We ran r2SCAN with spin–orbit coupling on pilsenite (Bi4Te3) (remark: The undoped crystal's own electrons and holes change the coefficient by 10 μV/K or more up to 10¹⁹ per cm³ at 300 K, up to 10²⁰ at 600 K and up to 10²⁰ at 900 K, and the second set's often at heavier doping and lower temperature too. Those values, of which some even have their sign reversed, hang on the overlap, and on giving electrons and holes the same relaxation time. r2SCAN can close a real gap) and found that its undoped carriers of each sign (300 K) is 1.4e+19 per cm³, its undoped carriers of each sign (600 K) is 4.3e+19 per cm³ and its undoped carriers of each sign (900 K) is 1.1e+20 per cm³.
When holes in YMoB4 (Pbam) is calculated with HSE06 with spin–orbit coupling, the Seebeck coefficient at 600 K (doping 1e+18 per cm³) is 258 μV/K, the Seebeck coefficient at 600 K (doping 1e+19 per cm³) is 430 μV/K, the Seebeck coefficient at 600 K (doping 1e+20 per cm³) is 243 μV/K and the Seebeck coefficient at 600 K (doping 1e+21 per cm³) is 69 μV/K.
We ran r2SCAN on CsBiF6 (R-3) and found that its vibrational free energy (50 K) is 41 meV/atom, its vibrational free energy (100 K) is 35 meV/atom, its vibrational free energy (200 K) is 13 meV/atom, its vibrational free energy (298 K) is -18 meV/atom, its vibrational free energy (600 K) is -154 meV/atom and its vibrational free energy (1000 K) is -392 meV/atom.
We ran r2SCAN+rVV10 on Al2GeCl8 (C2/m) (remark: without LO-TO splitting) and found that its top optical phonon is 545 cm⁻¹.